Computed values

Q: What does GGA-PBE give for neutral V(Sb) (site 4 of 5) in ordered Ga₀.₆Al₀.₄Sb (space group Cm) (30-atom host supercell, chemical potentials taken from the elemental phases)?
A: The formation energy is 3.0 eV.

Task: estimate the DFT-LDA result for a neutral Si vacancy (site 3 of 5) in SnCSi14 (space group P-42m) (32-atom cell, from the pure elements) (remark: doubtful: it includes the strain energy of another functional's geometry).
Answer: formation energy 3.4 eV

Q: What does rev-vdW-DF2 give for a neutral Nb vacancy in Ta3Nb2C5 (space group C2/m) (30-atom cell, from the pure elements) (remark: doubtful: it includes the strain energy of another functional's geometry)?
A: The formation energy is 4.1 eV.

Q: What does PET-OMat-S (machine-learned potential) give for a neutral Ge vacancy (site 12 of 15) in SiGe15 (space group P3m1) (48-atom cell, Ge-rich)?
A: The formation energy is 2.4 eV.